{"formula": "aluminum nitride", "xc": "PBEsol (partly with r2SCAN force constants)", "phonon f_max [THz]": 26.8, "orientation-averaged slow shear wave velocity [km s⁻¹]": 5.82, "orientation-averaged fast shear wave velocity [km s⁻¹]": 6.08, "angle-averaged longitudinal acoustic (LA) velocity [km s⁻¹]": 10.6}